Calculated properties

compound & system & method & remark & result \\
\hline
amorphous In-Ga-Zn-O (In:Ga:Zn = 3:2:1) & O atom (bonded to 2 In and 1 Zn at 1.88 to 2.06 Å), defect-free, quenched sample 7 & r2SCAN & such values missed their lab check; a learned potential made the glass & electric quadrupole coupling constant C_Q of the O-17 nucleus 4.46 MHz; EFG tensor asymmetry 0.39 \\
a-GaZnO (Ga:Zn = 1:1) & O atom (bonded to 2 Ga; 1.59 Å from the defect) at interstitial H (charge -1; as a hydroxyl; nearest metals Zn at 2.5 Å, Ga at 2.5 Å, Zn at 2.5 Å, Ga at 2.6 Å and Ga at 3.0 Å) & HSE06 on r2SCAN geometries & such values missed their lab check; a learned potential made the glass; metals trap two of the electrons; includes a lasting rearrangement of the glass & electric quadrupole coupling constant C_Q of the O-17 nucleus -5.56 MHz \\
amorphous In-Ga-Zn oxide (In:Ga:Zn = 3:1:1) & O atom (bonded to 2 In and 2 Zn; 3.60 Å from the defect) at interstitial H (charge -1; as a hydroxyl; nearest metals Zn at 2.4 Å, In at 2.6 Å, Ga at 2.6 Å, In at 2.7 Å and In at 2.9 Å) & r2SCAN & such values missed their lab check; a learned potential made the glass; metals trap two of the electrons, and in HSE06 such forms are almost never as stable as charge +1; includes a lasting rearrangement of the glass & electric quadrupole coupling constant C_Q of the O-17 nucleus 2.35 MHz; EFG tensor asymmetry 0.18 \\
amorphous In-Ga oxide (In:Ga = 1:1) & O atom (bonded to 3 In and 1 Ga at 1.87 to 2.31 Å), defect-free, quenched sample 8 & HSE06 on r2SCAN geometries & such values missed their lab check; a learned potential made the glass & electric quadrupole coupling constant C_Q of the O-17 nucleus -3.38 MHz \\
amorphous In-Ga-Zn-O (In:Ga:Zn = 2:1:2) & O atom (bonded to 2 In and 1 Ga; 3.57 Å from the defect) at interstitial H (charge +1; as a hydroxyl; nearest metals In at 2.5 Å, In at 2.5 Å, In at 2.7 Å, Zn at 3.0 Å and In at 3.3 Å) & LAK on r2SCAN geometries & such values missed their lab check; a learned potential made the glass & electric quadrupole coupling constant C_Q of the O-17 nucleus 4.51 MHz \\
amorphous In-Zn oxide (In:Zn = 5:1) & O atom (bonded to 2 In and 1 Zn at 1.96 to 2.12 Å), defect-free, quenched sample 7 & HSE06 on r2SCAN geometries & such values missed their lab check; a learned potential made the glass & electric quadrupole coupling constant C_Q of the O-17 nucleus 2.92 MHz \\
a-InZnO (In:Zn = 1:2) & O atom (bonded to 1 In and 3 Zn; 2.73 Å from the defect) at interstitial H (charge -1; as a hydroxyl; nearest metals Zn at 2.4 Å, In at 2.5 Å, Zn at 2.6 Å, In at 2.7 Å and Zn at 2.7 Å) & LAK on r2SCAN geometries & such values missed their lab check; a learned potential made the glass; it may ionize in a larger cell; metals trap two of the electrons, and in HSE06 such forms are almost never as stable as charge +1 & electric quadrupole coupling constant C_Q of the O-17 nucleus 0.78 MHz \\
Ga$_2$O$_3$ in the amorphous state & O atom (bonded to 3 Ga; 1.53 Å from the defect) at interstitial H (charge -1; as a hydroxyl; nearest metals Ga at 2.4 Å, Ga at 2.4 Å, Ga at 2.6 Å, Ga at 2.6 Å and Ga at 2.6 Å) & r2SCAN & such values missed their lab check; a learned potential made the glass; metals trap two of the electrons; includes a lasting rearrangement of the glass & electric quadrupole coupling constant C_Q of the O-17 nucleus 3.88 MHz; EFG tensor asymmetry 0.39 \\
amorphous In-Ga-Zn-O (In:Ga:Zn = 2:3:1) & O atom (bonded to 1 In, 1 Ga and 1 Zn; 2.99 Å from the defect) at an O vacancy holding one H (charge +1; as H on metal; the missing O was bonded to 2 In, 1 Ga and 1 Zn; nearest metals Ga at 2.1 Å, In at 2.2 Å, Zn at 2.3 Å, In at 2.9 Å and Ga at 3.5 Å) & r2SCAN & such values missed their lab check; a learned potential made the glass & electric quadrupole coupling constant C_Q of the O-17 nucleus 4.22 MHz; EFG tensor asymmetry 0.23 \\
a-InGaO (In:Ga = 3:1) & O atom (bonded to 1 In and 2 Ga; 3.18 Å from the defect) at an O vacancy (charge +2; the missing O was bonded to 2 In and 1 Ga; nearest metals Ga at 2.1 Å, In at 2.5 Å, In at 2.7 Å, In at 3.1 Å and In at 3.2 Å) & HSE06 on r2SCAN geometries & such values missed their lab check; a learned potential made the glass & electric quadrupole coupling constant C_Q of the O-17 nucleus 5.61 MHz \\
a-GaZnO (Ga:Zn = 5:1) & O atom (bonded to 3 Ga and 1 Zn at 1.89 to 2.41 Å), defect-free, quenched sample 3 & HSE06 on r2SCAN geometries & such values missed their lab check; a learned potential made the glass & electric quadrupole coupling constant C_Q of the O-17 nucleus 3.31 MHz \\
a-InZnO (In:Zn = 2:1) & O atom (bonded to 2 In and 2 Zn; to 2 In and 1 Zn without the defect; 3.12 Å from the defect) at interstitial H (charge -1; as H on metal; nearest metals Zn at 1.6 Å, Zn at 2.2 Å, Zn at 2.7 Å, In at 2.8 Å and Zn at 3.0 Å) & HSE06 on r2SCAN geometries & such values missed their lab check; a learned potential made the glass; usually not the lowest form at this charge; includes a lasting rearrangement of the glass & electric quadrupole coupling constant C_Q of the O-17 nucleus 4.16 MHz \\
a-GaZnO (Ga:Zn = 1:5) & O atom (bonded to 1 Ga and 3 Zn; 2.75 Å from the defect) at an O vacancy holding one H (charge -1; as H on metal; the missing O was bonded to 1 Ga and 3 Zn; nearest metals Ga at 1.7 Å, Zn at 1.8 Å, Zn at 2.3 Å, Zn at 2.6 Å and Zn at 3.1 Å) & HSE06 on r2SCAN geometries & such values missed their lab check; a learned potential made the glass; it may ionize in a larger cell; metals trap two of the electrons, and in HSE06 such forms are almost never as stable as charge +1 & electric quadrupole coupling constant C_Q of the O-17 nucleus 3.30 MHz \\
amorphous In-Ga-Zn-O (In:Ga:Zn = 1:4:1) & O atom (bonded to 2 In, 1 Ga and 1 Zn; to 1 In, 1 Ga and 1 Zn without the defect; 3.90 Å from the defect) at an O vacancy holding one H (charge -1; as H on metal; the missing O was bonded to 2 Ga; nearest metals Ga at 1.9 Å, Ga at 2.3 Å, Zn at 2.6 Å, Ga at 2.9 Å and Zn at 3.0 Å) & HSE06 on r2SCAN geometries & such values missed their lab check; a learned potential made the glass; metals trap two of the electrons, and in HSE06 such forms are almost never as stable as charge +1; the sign means little, as η is near 1 & electric quadrupole coupling constant C_Q of the O-17 nucleus -3.53 MHz \\
a-InGaO (In:Ga = 2:1) & O atom (bonded to 2 In and 1 Ga; 3.21 Å from the defect) at an O vacancy (charge 0; the missing O was bonded to 1 In and 2 Ga; nearest metals Ga at 1.5 Å, In at 2.1 Å, Ga at 2.1 Å, In at 3.0 Å and In at 3.5 Å) & HSE06 on r2SCAN geometries & such values missed their lab check; a learned potential made the glass & electric quadrupole coupling constant C_Q of the O-17 nucleus 5.58 MHz \\
amorphous In-Ga-Zn-O (In:Ga:Zn = 1:1:4) & O atom (bonded to 2 In and 2 Zn; 3.79 Å from the defect) at interstitial H (charge -1; as a hydroxyl; nearest metals Ga at 2.5 Å, Zn at 2.6 Å, Zn at 2.6 Å, Zn at 2.9 Å and Ga at 2.9 Å) & LAK on r2SCAN geometries & such values missed their lab check; a learned potential made the glass; it may ionize in a larger cell; metals trap two of the electrons, and in HSE06 such forms are almost never as stable as charge +1 & electric quadrupole coupling constant C_Q of the O-17 nucleus -2.12 MHz \\